1. a-HfO2 with an OH site density of 6.7 sites/nm², reaction Hhfac → hfac* + H* (by O-H scission; Hhfac = hexafluoroacetylacetone (enol)), 1.19 nm² cell, gas at 10 Pa: transition-state theory on ωB97M-V//r2SCAN+rVV10 (remark: r2SCAN+rVV10 missed its lab check on sticking probabilities; no saddle was found; one patch of a glass that a learned potential made; the product can fall back, so it assumes a further step that takes 1 s) log10 of the net rate per site in s⁻¹, ignoring competing reactions (150 °C) 4.2, log10 of the net rate per site in s⁻¹, ignoring competing reactions (250 °C) 2.2, log10 of the net rate per site in s⁻¹, ignoring competing reactions (350 °C) -0.5, log10 of the net rate per site in s⁻¹, ignoring competing reactions (450 °C) -2.4
2. lone Ru adatom on a suspended h-BN sheet, one layer thick, with a tetravacancy of one N and its three neighbours, its 6 edge atoms replaced by O: r2SCAN+rVV10 (remark: this method missed its lab check; the top is a crossing of two electronic states) energy relative to the free atom (at the transition state for passing through) 0.02 eV, energy relative to bulk Ru (at the transition state for passing through) 6.69 eV, energy relative to an adatom on the pristine sheet (at the transition state for passing through) 0.91 eV
3. gas-phase dissociation WOCl4(OMe2)⁺ → WOCl4⁺ + Me2O: ωB97M-V//ωB97X-D3(BJ) (remark: not checked against measurements) dissociation energy at 0 K 1.34 eV
4. CuAu3 (#221): RPBE (remark: not checked against measurements) Fermi surface area summed over both spins 29.7 Å⁻², mean Fermi velocity 11.0 ×10⁵ m/s, density of states at the Fermi level 0.308 states/(eV atom)
5. gas-phase BH3⁺ production via e⁻ + BH3(NH3) → BH3⁺ + NH3 + 2e⁻: PBE0-D3(BJ)//ωB97X-D3(BJ) (remark: not checked against measurements) thermochemical threshold energy at 0 K 13.03 eV
6. Pt/a-HfO2/Pt junction with (111)-oriented electrodes, Hf atom (bonded to 7 O at 2.07 to 2.37 Å; 5.5 Å into the amorphous HfO2 from the electrode's outer plane) in a stack: r2SCAN ΔSCF (remark: atoms' shifts narrowly missed their lab check; one small model of the interface; the stack has a lower, rebuilt form; the oxide's binding energies are probably too high) difference of the Hf 4f binding energy from that of gaseous HfF4 (the solid's counted from the Fermi level, and the gas's from the vacuum level) -9.08 eV
7. acac* → CH3C(O)CHC(CH2)O* + H* step on the Co/Si-terminated (100) facet of CoSi, acac: acetylacetonate: r2SCAN+rVV10//rev-vdW-DF2 (remark: not checked against measurements; the slab's lower magnetic state isn't used) reaction energy (each species adsorbed separately) 0.13 eV
8. Si–N bond-breaking reaction between HF2⁻ and a cluster mimicking silicon nitride (Si(NH2)2(OH)-NH2) under aqueous conditions, 3 further explicit waters, etchant at 1 mol/L, associative path: r2SCAN-D4/SMD//B3LYP-D4 (remark: this method missed its lab check; ωB97M-V's Si-N barriers are far below those from measured etch rates) Gibbs energy barrier at 25 °C (largest rise from the reactants or any minimum reached first) 28.9 kJ/mol, log10 of the Eyring rate per bond in s⁻¹ (25 °C, 1 mol/L of etchant) 7.7